Computed values

When ScYO3 (space group Cm, monoclinic) is calculated with PBEsol (remark: without LO-TO splitting), the top zone-centre optical mode is 655 cm-1. When ordered Hf0.25Zr0.5Ti0.25O2 (space group Pm, monoclinic) (+1% uniaxial strain along [001]) is calculated with PBEsol, the conduction-band effective mass is 1.18 m_0.